Mo [Im-3m], Al-P pair (Al on Mo's site and P on Mo's site), 108-site supercell, 2.90 Å apart on lattice sites 2.73 Å apart, no shared host neighbours by RPBE on rescaled r²SCAN geometries (remark: the same calculation in r2SCAN missed its lab check on indium's pairs in Cu and Ag) -> binding energy (positive if they attract) -0.376 eV
Ru [P6_3/mmc], W-H pair (W on Ru's site and interstitial H), 96-site cell, d_pair = 3.57 Å, 2 host neighbors in common, CN(H–Ru) = 6 by RPBE on rescaled r²SCAN geometries (remark: not checked against measurements) -> binding energy (positive if they attract) 0.017 eV